DFT results

Formula; Symmetry; Method; Result
W2AgO2F9; P2/c; r²SCAN+rVV10; "electron effective mass m* (in-plane) 9.2 m0; electron DOS mass mde 12 m0; effective density of states in the conduction band at room temperature 1.1e+21 cm⁻³; energy of the next conduction band above the lowest one 0.00 eV; hole effective mass mp* 43 m0; in-plane hole mass 29 m0"
C2H4LiO5P; P21/c; HSE06 hybrid DFT; "calculated Eg^dir 7.03 eV; bandgap calculated with spin–orbit coupling (SOC) 7.03 eV"
D023 ZnCu3; -; r2SCAN meta-GGA; "bandwidth of hyperbolic dispersion 0.00 eV; average interband dielectric loss factor ε″ over the 800–2500 nm band 35"
C20H16N4O4; P-1; r²SCAN+rVV10; "E_above_hull 234 meV atom⁻¹; E_coh 5.21 eV per atom; calculated density 1.60 g/cm3"
Cu2Tl2TeO6; C2/m; r2SCAN meta-GGA; net magnetization 0.00 μ_B/atom
intermetallic Li2In; Cmcm; r2SCAN meta-GGA; heat of formation -0.36 eV per atom
Cu2ZnSiSe4; Pmn21; r2SCAN meta-GGA; "⟨V_Bader⟩(Cu) 15.1 Å3; ⟨V_Bader⟩(Zn) 14.6 Å3; ⟨V_Bader⟩(Si) 9.3 Å3; ⟨V_Bader⟩(Se) 28.7 Å3"
CaNiAs2 (calcium nickel arsenide); I4/mmm; r2SCAN meta-GGA; "shortest Ni–As distance 2.33 angstrom; As–As nearest-neighbor distance 2.80 angstrom; shortest Ca–As distance 3.04 angstrom"